Computed values

formula; symmetry; method; ρ [g/cm^3]; E_compound − E_competing phases [meV atom⁻¹]
FeSn(BO3)2; R-3; r2SCAN+U; 4.92; -24